rVV10 gives C8H5IN2O6 (No. 2) an atomic volume of 11.9 Å^3/atom.

r2SCAN+rVV10 predicts that CoNiMo2 (No. 123) (remark: doubtful) has an atomic volume of 12.7 Å^3/atom.